Calculations on TeSeO4 in Pmc21 with LDA (remark: doubtful: it includes the strain energy of another functional's geometry) yield a ΔE_f of -1.1 eV per atom. Calculations on MgCdS2 in I-42d with AM05 yield a ΔE_f of -1.0 eV per atom. Calculations on NbMo2Al in Ama2 with PET-MAD-S 1.6 (machine-learned potential) yield a ΔE_f of -0.3 eV per atom. With PET-OMat-S (machine-learned potential), we obtain for SrGaAlTe4 in P4/nbm a ΔE_f of -0.8 eV per atom.